Computed values

We ran mBEEF on C10H8ClNO2S (space group P-1) (remark: doubtful) and found that its hole mass (harmonic mean over directions) is 6.542 m_e. When Hg2Cd2MgS5 (space group R3m) (at 6 GPa) is calculated with r2SCAN, the hole mass (harmonic mean over directions) is 0.316 m_e. We ran r2SCAN on SrNiCl6 (space group R-3) (remark: doubtful: two programs disagree under PBEsol) and found that its hole mass (harmonic mean over directions) is 3.377 m_e. We ran PBEsol on Cs2AuCuTe2 (space group C2/m) (remark: doubtful) and found that its hole mass (harmonic mean over directions) is 0.376 m_e. When C6H9N3S2 (space group P21) is calculated with rVV10 (remark: doubtful), the hole mass (harmonic mean over directions) is 3.254 m_e. We ran rev-vdW-DF2 on SnAl2SrO6 (space group P-3m1) (remark: doubtful) and found that its hole mass (harmonic mean over directions) is 3.765 m_e. We ran rVV10 on C10H5ClO3 (space group P-1) (at 6 GPa) (remark: doubtful) and found that its hole mass (harmonic mean over directions) is 6.234 m_e. When C10H8BrP3O2 (space group P21/m) is calculated with r2SCAN+D3(BJ), the hole mass (harmonic mean over directions) is 3.938 m_e. When In2YRbBr6 (space group R3) is calculated with r2SCAN, the hole mass (harmonic mean over directions) is 1.430 m_e. When Mo2SSeTe2 (space group R3m) is calculated with GAM, the hole mass (harmonic mean over directions) is 1.091 m_e. We ran LDA on TiSiO4 (space group Cmmm) and found that its hole mass (harmonic mean over directions) is 1.772 m_e. We ran LDA on HfAg3F7 (space group R3m) (remark: doubtful) and found that its hole mass (harmonic mean over directions) is 3.732 m_e. We ran r2SCAN on Al2GaIn3As6 (space group Cm) (+2.4% biaxial strain in the (001) plane, other dimensions held) and found that its hole mass (harmonic mean over directions) is 0.123 m_e, its median energy of the optical transitions is 3.820 eV, its energy relative to the unstrained cell is 13.28 meV/atom and its mean in-plane stress, positive in tension is 3.338 GPa. We ran LDA+U on CrLi3O3H3 (space group R3) and found that its hole mass (harmonic mean over directions) is 2.936 m_e. When PbSr5Se6 (space group P-31m) is calculated with LDA, the hole mass (harmonic mean over directions) is 0.517 m_e. We ran r2SCAN+rVV10 on C2H6N4Se2 (space group P21/c) and found that its hole mass (harmonic mean over directions) is 1.379 m_e. We ran WC on VTlF8 (space group Amm2) (remark: doubtful) and found that its hole mass (harmonic mean over directions) is 1.748 m_e. When ZnPb5Se6 (space group C2/m) (+3% uniaxial strain along [001]) is calculated with vdW-DF2, the hole mass (harmonic mean over directions) is 0.345 m_e. We ran r2SCAN+D3(BJ) on C4H10N12O8 (space group C2/c) (at 1.5 GPa) (remark: doubtful: the k-points may have missed a band edge, or a crossing of bands) and found that its hole mass (harmonic mean over directions) is 2.178 m_e. We ran rVV10 on C4H10N4O2 (space group P-1) (at 1 GPa) (remark: doubtful: the cells may differ in a second way, such as a distortion that only some of them made, so their differences needn't come from the stated change) and found that its hole mass (harmonic mean over directions) is 4.870 m_e. We ran rVV10 on C50H56F4N4O2 (space group P-1) and found that its hole mass (harmonic mean over directions) is 2.617 m_e. We ran PBEsol on beta-WO3 (space group Pbcn) (-2% biaxial strain in the (001) plane) (remark: doubtful) and found that its hole mass (harmonic mean over directions) is 1.824 m_e. We ran PBEsol on KFr3Br4 (space group Cmmm) (-1.5% uniaxial strain along [010]) (remark: doubtful) and found that its hole mass (harmonic mean over directions) is 1.121 m_e. We ran TASK on CdAu2SiSe4 (space group I-42m) and found that its hole mass (harmonic mean over directions) is 0.156 m_e.